4H-carborundum (space group P63mc), (0001) plane strained biaxially by -1.2% by PBEsol on HSE06 bands + spin-orbit coupling (remark: doubtful) -> mean mobility of electrons parallel to the strained plane at T = 300 K 1231 cm2/V·s; vs observed: SiC (4H, P63mc): electron mobility = 400 cm²/(V s) (1e+18 carriers per cm³, approximate value)